First-principles data

We ran DFT (PBEsol) on rhombohedral Ru$_{2}$Te$_{3}$ (R$\bar{3}$) and found that its lattice constant a is 6.816 Å, its lattice constant c is 16.32 Å, its density is 8.876 g/cm³, its mean distance to the nearest neighbour is 2.618 Å and its mean distance from Ru to its 6 nearest neighbours is 2.654 Å.